HISS run on m-hafnium(IV) oxide, Si on the Hf site, net spin 1 μB at charge +1 and 0 μB at charge 0 (remark: such values missed their lab check) finished: vertical PL energy, conduction band electron captured by the defect at q = +1 = 3.80 eV